Simulation summary

Compound; Case; Functional; Remark; IR band intensity per simulation cell (electric field along the surface normal) [km/mol]
α-cristobalite SiO2(101) with 4.9 single silanols per nm²; "band of the C-C stretch of CH3 bonded to C (mixed with the C-C stretch of CH2 bonded to C and Si; one mode per cell) at the reacting site after the step O-H* + Si(nPr)Cl3 → O-Si(nPr)Cl2* + HCl, 1.6 nm² cell"; rev-vdW-DF2; "not checked against measurements; the product may have lower forms"; 0.1